First-principles data

Formula & Symmetry & Theory & G [GPa] & Young's modulus (Y) [GPa] \\
\hline
B7C2N7 & Cm & r2SCAN & 94 & 228 \\